{"compound": "Pt(111)–single-layer ZrSe2 interface", "method": "r2SCAN+rVV10", "remark": "the sheet didn't stay whole", "work per unit area to rigidly separate the interface [J/m²]": 1.37, "height of the monolayer above the substrate surface [Å]": 2.42, "work function Φ of the contact [eV]": 5.83, "sheet-induced vacuum level shift [eV]": -0.710}
{"compound": "cubic HoAs(100)/tetragonal BaSrTi2O6(110) [perovskite (100)]", "method": "r2SCAN+rVV10 with HSE06 band edges", "remark": "this method failed a lab check: a barrier's change between two metals on one substrate; 4f levels left out", "n-type Schottky barrier [eV]": 0.174, "p-type Schottky barrier [eV]": 3.13}
{"compound": "Pm-3m ThRh3(110) on Pm-3m CsBr(110)", "method": "r2SCAN+rVV10", "remark": "this method failed a lab check: work of separation", "work of separation [J/m²]": 0.875}
{"compound": "film of hexagonal YB2(10-10) on hexagonal Ba4Ta2O9(0001)", "method": "r2SCAN+rVV10", "shortest film–substrate distance [Å]": 2.24}
{"compound": "film of cubic MgO(100) on orthorhombic Ca2Ge(100)", "method": "r2SCAN+rVV10", "work of separation [J/m²]": 0.507, "shortest film–substrate distance [Å]": 2.37, "interface dipole potential [eV]": -0.545}
{"compound": "Fm-3m Ni(100) on Pnma NdBO3(101)", "method": "r2SCAN+rVV10 with HSE06 band edges", "remark": "this method failed a lab check: a barrier's change between two metals on one substrate; 4f levels left out", "n-type Schottky barrier [eV]": 2.74, "p-type Schottky barrier [eV]": 3.68}
{"compound": "Li on BP(110)", "method": "r2SCAN with HSE06 band edges", "remark": "this method failed a lab check: a barrier's change between two contacts on one III–V crystal; this method failed a lab check: a barrier's change between two nitrides or other such compounds on Si or Ge", "n-type Schottky barrier [eV]": 1.15, "p-type Schottky barrier [eV]": 0.793}
{"compound": "Pnma LaYO3(001) on F-43m GaSb(110)", "method": "r2SCAN+rVV10", "work of separation [J/m²]": 1.38, "shortest film–substrate distance [Å]": 1.92, "interface dipole potential [eV]": -1.84}
{"compound": "film of cubic NdCd(100) on rhombohedral Ca2AsI(0001), lattice match 3", "method": "r2SCAN+rVV10", "remark": "this method failed a lab check: work of separation", "work of separation [J/m²]": 0.647}
{"compound": "cubic HoMg(110)/cubic Ca3SnO(110)", "method": "r2SCAN+rVV10 with HSE06 band edges", "remark": "this method failed a lab check: a barrier's change between two metals on one substrate; 4f levels left out", "n-type Schottky barrier [eV]": 0.529, "p-type Schottky barrier [eV]": -0.288}
{"compound": "tetragonal Mo5Si3(110)/orthorhombic Ba2ZnBi2(010)", "method": "r2SCAN+rVV10 with HSE06 band edges", "remark": "this method failed a lab check: a barrier's change between two metals on one substrate", "n-type Schottky barrier [eV]": 0.117, "p-type Schottky barrier [eV]": -0.0849}
{"compound": "Rh(111)–YVO4(100) interface", "method": "r2SCAN+rVV10", "remark": "this method failed a lab check: a work of adhesion's change between two substrates", "work of separation [J/m²]": 1.01, "min(W_sep, 2γ_metal) [J/m²]": 1.01, "contact angle [degrees]": 128}
{"compound": "junction between GaAs0.3125Sb0.6875 and Al0.875Ga0.125As0.4375Sb0.5625 (substrate: In0.25Ga0.75As(001))", "method": "HSE06 + spin-orbit coupling", "conduction band offset of the second layer with respect to the first layer [eV]": 0.0199, "valence band offset of the first layer with respect to the second layer [eV]": 0.525, "computed band gap of the first layer [eV]": 0.727, "computed band gap of the second layer [eV]": 1.27}
{"compound": "film of hexagonal MoTe2(0001) on monoclinic BaBiO3(001)", "method": "r2SCAN+rVV10", "work of separation [J/m²]": 0.287, "shortest film–substrate distance [Å]": 3.50, "interface dipole potential [eV]": 0.578}
{"compound": "V(110)–Hf-terminated SrHfO3(010) interface", "method": "r2SCAN+rVV10 with HSE06 band edges", "n-type Schottky barrier [eV]": 1.58}
{"compound": "cubic CoSi(111)/hexagonal MoS2(0001)", "method": "r2SCAN+rVV10 with HSE06 band edges", "remark": "this method failed a lab check: a barrier's change between two metals on one substrate", "n-type Schottky barrier [eV]": 0.674, "p-type Schottky barrier [eV]": 0.772}